DFT results

## gaseous MoCl2Br3, name: tribromodichloromolybdenum
r2SCAN-D4//ωB97X-D3(BJ) results
remark: not checked against measurements
IP_vert: 8.62 eV
vertical EA: 3.26 eV
electron affinity E(optimized neutral) − E(optimized anion): 3.97 eV
anion VDE: 3.88 eV

## gaseous AlBr3(py), name: tribromo(pyridine)aluminium
PBE0-D3(BJ)//ωB97X-D3(BJ) results
remark: not checked against measurements
IP_vert: 9.23 eV
IE_ad: 8.86 eV
vertical EA: 1.03 eV
electron affinity E(optimized neutral) − E(optimized anion): 1.51 eV
anion VDE: 1.83 eV

## gaseous Hf(vinyl)Cl3, name: trichloro(vinyl)hafnium
PBE0-D3(BJ)//ωB97X-D3(BJ) results
remark: not checked against measurements
IP_vert: 10.35 eV
IE_ad: 9.33 eV
vertical EA: 0.68 eV
electron affinity E(optimized neutral) − E(optimized anion): 0.90 eV
anion VDE: 1.78 eV

## gaseous SnH3(NHMe), name: trihydrido(methylamido)tin
PBE0-D3(BJ)//ωB97X-D3(BJ) results
remark: not checked against measurements
IP_vert: 8.53 eV
IE_ad: 7.83 eV

## gaseous GeMe3(NH2), name: aminotrimethylgermane
r2SCAN-D4//ωB97X-D3(BJ) results
remark: not checked against measurements
IP_vert: 8.68 eV
IE_ad: 8.17 eV

## gaseous HfI3, name: hafnium triiodide
r2SCAN-D4//ωB97X-D3(BJ) results
remark: not checked against measurements
IP_vert: 7.42 eV
IE_ad: 7.30 eV

## gaseous MnOCl2, name: dichlorooxomanganese
CCSD(T)//ωB97X-D3(BJ) results
remark: not checked against measurements; spin-contaminated
IP_vert: 10.74 eV
adiabatic ionisation potential (AIP) for forming the rearranged cation: 10.58 eV
vertical EA: 2.85 eV

## gaseous RuH(CO)2, name: dicarbonylhydridoruthenium
CCSD(T)//ωB97X-D3(BJ) results
remark: not checked against measurements
IP_vert: 8.17 eV
IE_ad: 7.33 eV
electron affinity E(optimized neutral) − E(optimized anion): 1.98 eV
anion VDE: 2.38 eV

## gaseous RhCl2(NH2), name: amidodichlororhodium
B2GP-PLYP-D3(BJ)//ωB97X-D3(BJ) results
remark: not checked against measurements; a ground state's spin is unsure; spin-contaminated; an electronic state is unsure
IP_vert: 9.53 eV

## gaseous Ta(NH2)2, name: diamidotantalum
ωB97M-V//ωB97X-D3(BJ) results
remark: not checked against measurements
IP_vert: 6.67 eV
vertical EA: 0.08 eV
electron affinity E(optimized neutral) − E(optimized anion): 0.22 eV
anion VDE: 0.33 eV

## gaseous GaI, name: gallium monoiodide
B2GP-PLYP-D3(BJ)//ωB97X-D3(BJ) results
IP_vert: 8.98 eV

## gaseous BH2(OH2), name: aquadihydridoboron
r2SCAN-D4//ωB97X-D3(BJ) results
remark: not checked against measurements; the neutral has a lower form
IP_vert: 6.88 eV
IE_ad: 5.83 eV
AEA to a weakly bound anionic complex of fragments: 3.39 eV

## gaseous SeMe(NHMe), name: methyl(methylamido)selenium
r2SCAN-D4//ωB97X-D3(BJ) results
remark: not checked against measurements
IP_vert: 8.34 eV
IE_ad: 7.33 eV

## gaseous InMe3(CO), name: carbonyltrimethylindium
ωB97M-V//ωB97X-D3(BJ) results
remark: not checked against measurements
IP_vert: 8.90 eV
IE_ad: 7.90 eV
electron affinity E(optimized neutral) − E(optimized anion): 0.38 eV
anion VDE: 1.35 eV

## gaseous SiOCl2, name: dichlorooxosilicon
r2SCAN-D4//ωB97X-D3(BJ) results
remark: this method's mean absolute error is over its lab check's limit
IP_vert: 10.97 eV

## gaseous Ir(EtCp)(cod), name: (1,5-cyclooctadiene)(ethylcyclopentadienyl)iridium
ωB97M-V//ωB97X-D3(BJ) results
remark: not checked against measurements
IP_vert: 7.07 eV
IE_ad: 6.56 eV

## gaseous Ge(SMe)4, name: tetrakis(methanethiolato)germane
ωB97M-V//ωB97X-D3(BJ) results
remark: not checked against measurements
IP_vert: 8.85 eV
IE_ad: 8.23 eV
electron affinity E(optimized neutral) − E(optimized anion): 0.58 eV
anion VDE: 2.01 eV

## gaseous TeMe, name: methyltellurium
PBE0-D3(BJ)//ωB97X-D3(BJ) results
remark: not checked against measurements
IP_vert: 8.33 eV
IE_ad: 8.33 eV
vertical EA: 1.59 eV
electron affinity E(optimized neutral) − E(optimized anion): 1.60 eV
anion VDE: 1.63 eV

## gaseous SiH2(NsBu2), name: (di-sec-butylamido)dihydridosilicon
PBE0-D3(BJ)//ωB97X-D3(BJ) results
remark: not checked against measurements
IP_vert: 6.71 eV
IE_ad: 5.99 eV
vertical EA: 0.25 eV
electron affinity E(optimized neutral) − E(optimized anion): 1.08 eV
anion VDE: 1.81 eV

## gaseous ZrMe(OMe), name: methoxo(methyl)zirconium
r2SCAN-D4//ωB97X-D3(BJ) results
remark: not checked against measurements; a ground state's spin is unsure
IP_vert: 6.22 eV
IE_ad: 5.85 eV
vertical EA: 0.44 eV
electron affinity E(optimized neutral) − E(optimized anion): 0.52 eV

## gaseous HfFCl2, name: dichlorofluorohafnium
r2SCAN-D4//ωB97X-D3(BJ) results
remark: not checked against measurements
IP_vert: 8.23 eV
IE_ad: 7.87 eV
vertical EA: 1.09 eV
electron affinity E(optimized neutral) − E(optimized anion): 1.09 eV
anion VDE: 1.24 eV

## gaseous C6H6, name: benzene
CCSD(T)//ωB97X-D3(BJ) results
IP_vert: 9.46 eV
IE_ad: 9.23 eV

## gaseous CuH(vtms), name: hydrido(vinyltrimethylsilane)copper
B2GP-PLYP-D3(BJ)//ωB97X-D3(BJ) results
remark: not checked against measurements; the double hybrid and the other functionals disagree
IP_vert: 9.19 eV

## gaseous PH2(NHtBu), name: (tert-butylamino)phosphine
B2GP-PLYP-D3(BJ)//ωB97X-D3(BJ) results
remark: not checked against measurements
IP_vert: 8.95 eV
IE_ad: 7.80 eV

## gaseous ICl2, name: iodine dichloride
CCSD(T)//ωB97X-D3(BJ) results
remark: not checked against measurements
IP_vert: 9.93 eV
IE_ad: 8.87 eV
vertical EA: 3.59 eV
electron affinity E(optimized neutral) − E(optimized anion): 4.47 eV
anion VDE: 4.58 eV

## gaseous InCl(NEt2), name: chloro(diethylamido)indium
ωB97M-V//ωB97X-D3(BJ) results
remark: not checked against measurements
IP_vert: 8.34 eV
vertical EA: 1.47 eV
electron affinity E(optimized neutral) − E(optimized anion): 2.47 eV
anion VDE: 3.12 eV

## gaseous SiMe2Cl2, name: dichlorodimethylsilane
PBE0-D3(BJ)//ωB97X-D3(BJ) results
remark: not checked against measurements
IP_vert: 10.50 eV
IE_ad: 10.06 eV

## gaseous W(PF3), name: (trifluorophosphine)tungsten
r2SCAN-D4//ωB97X-D3(BJ) results
remark: not checked against measurements; includes a large, rough spin-orbit shift; a ground state's spin is unsure
IP_vert: 7.37 eV
IE_ad: 6.95 eV

## gaseous Si(allyl)F3, name: (allyl)trifluorosilane
r2SCAN-D4//ωB97X-D3(BJ) results
remark: not checked against measurements
IP_vert: 9.83 eV
IE_ad: 9.25 eV

## gaseous GeOBr2, name: dibromooxogermanium
r2SCAN-D4//ωB97X-D3(BJ) results
remark: this method's mean absolute error is over its lab check's limit
IP_vert: 10.35 eV

## gaseous HfHCl2, name: dichlorohydridohafnium
r2SCAN-D4//ωB97X-D3(BJ) results
remark: not checked against measurements
IP_vert: 8.09 eV
IE_ad: 7.58 eV
vertical EA: 0.86 eV
electron affinity E(optimized neutral) − E(optimized anion): 1.04 eV
anion VDE: 1.16 eV

## gaseous InMe3(NCMe), name: (acetonitrile)trimethylindium
ωB97M-V//ωB97X-D3(BJ) results
remark: not checked against measurements
IP_vert: 8.24 eV
IE_ad: 7.22 eV
electron affinity E(optimized neutral) − E(optimized anion): 0.12 eV
anion VDE: 1.71 eV